1. B1 SrSe, ε_[001] = -2.4%, uniaxial: SevenNet-0 (machine-learned potential) ΔE vs. the undeformed cell 4.681 meV atom⁻¹, uniaxial stress (tension positive) -2.084 GPa
2. WS2, two-dimensional structure, biaxially strained in plane by +0.5%: DFT-PBE ΔE vs. the undeformed cell 0.727 meV atom⁻¹, avg. in-plane σ2D (tension > 0) 0.876 N/m
3. MnCoNi6 (Pmm2), +4.5% uniaxial strain along [001]: PET-OMat-S (machine-learned potential) ΔE vs. the undeformed cell 15.02 meV atom⁻¹, uniaxial stress (tension positive) 9.447 GPa
4. tetragonal AgBiCrMoO8 (I-4, #82), -3% biaxial strain in (110), no Poisson relaxation: CHGNet 0.3.0 (machine-learned potential) ΔE vs. the undeformed cell 11.45 meV atom⁻¹, ⟨σ∥⟩ (tension positive) -5.141 GPa